First-principles data

- RbLaSe2 (space group R-3m): DFT-PBEsol formation energy per atom -1.8 eV/atom
- Mg4GeSe5 (space group I4/m): DFT (r2SCAN) (remark: doubtful: the cell's symmetry or starting geometry may have kept it from a lower structure) formation energy per atom -1.2 eV/atom
- Y2AlC (space group R-3m): PET-OMat-S (machine-learned potential) formation energy per atom -0.3 eV/atom
- LiSr2AgAs2 (space group P-6m2): DFT (r2SCAN) formation energy per atom -1.1 eV/atom
- RaAgSF (space group P4/nmm): SCAN formation energy per atom -2.2 eV/atom
- Pb3Hg2ZnS6 (space group P3m1): hybrid DFT (HSE06) formation energy per atom -0.4 eV/atom
- Li2H6SO3 (space group Amm2): RPA@r²SCAN formation energy per atom -1.1 eV/atom
- Zn2CuAl (space group Cmmm): hybrid DFT (HSE06) (remark: doubtful: it includes the strain energy of another functional's geometry) formation energy per atom 0.0 eV/atom
- Cr4Mg (space group I4/m): DFT-PBEsol formation energy per atom 0.3 eV/atom
- ScTaIr2 (space group Cmmm): MACE-MPA-0 (machine-learned potential) formation energy per atom -0.7 eV/atom
- RuPtNi2Ge2 (space group P4mm): hybrid DFT (HSE06) (remark: doubtful: it includes the strain energy of another functional's geometry) formation energy per atom -0.4 eV/atom
- Al3In2NAs4 (space group Imm2): SCAN+rVV10 formation energy per atom -0.4 eV/atom
- Ba2AgAs (space group Fm-3m): BEEF-vdW formation energy per atom -0.8 eV/atom
- YSi2TaSe8 (space group I-4m2): r²SCAN+D3(BJ) formation energy per atom -0.7 eV/atom
- ordered Ga0.8Al0.2N (space group I-4m2): r²SCAN+D3(BJ)-ATM+SOC formation energy per atom -0.9 eV/atom
- ZnTi5 (space group P-6m2): hybrid DFT (HSE06) (remark: doubtful: it includes the strain energy of another functional's geometry) formation energy per atom 0.0 eV/atom